First-principles data

Ag3 Mn1 Se4 (I-42m), magnetic ordering: ferromagnetic by PBEsol => lattice constant a 5.849 Å, lattice constant c 11.14 Å, density 6.051 g/cm³, mean distance to the nearest neighbour 2.384 Å
CaInSn (P63/mmc) by HSE06 (remark: doubtful) => density of states within about 0.2 eV of the Fermi level 0.273 states/eV per atom
Fe3Al (Fm-3m), -0.75% uniaxial strain along [110] by r2SCAN (remark: doubtful: the cells may differ in a second way, such as a distortion that only some of them made, so their differences needn't come from the stated change) => volume 12.2 Å³/atom
γ-SeO2, -3% isotropic strain within the (001) plane by HSEsol => calculated band gap 5.13 eV
Cu3 Mo4 O12 (Im-3) by HSE06 => calculated band gap 0.00 eV
Hf1 Se2 (Pnma) by PET-MAD-S 1.6 (machine-learned potential) => volume 20.7 Å³/atom
Ba1 Hf1 O8 Ta2 (P-3m1) by PBEsol => volume 17.8 Å³/atom
C7H3F2As (P21/m) by G0W0+BSE => binding energy of the lowest direct exciton 1.641 eV, energy of the lowest bright exciton 3.384 eV, refractive index at 589 nm with excitons 1.885